Calculated properties

crystal; space group; system; theory; result
Si3As4; P63/m, no. 176; -; PBEsol; energy of formation 0.21 eV/atom
PbZrO3; Amm2, no. 38; (010)-plane biaxial strain: -0.8%; LDA; "hole mass (harmonic mean over directions) 0.524 m_e; energy relative to the unstrained cell 1.310 meV/atom; mean in-plane stress, positive in tension -1.877 GPa"